Calculated properties

hybrid DFT (HSE06) run on CoRbAsCl6 in C2, No. 5 finished: maximum absolute local magnetic moment on Co (atomic-sphere integration) = 2.69 μB
hybrid DFT (HSE06) run on C6H8CoO4 in C2/c, No. 15 finished: calculated E_g (direct) = 4.48 eV